Nb8Ru3IrCo12 [R-3m] by SevenNet-l3i5 (machine-learned potential) (remark: doubtful: the cell and its end members may not have kept one structure) => energy of mixing from Nb2IrCo3 and Nb2RuCo3 in the R-3m structure -0.216 meV/atom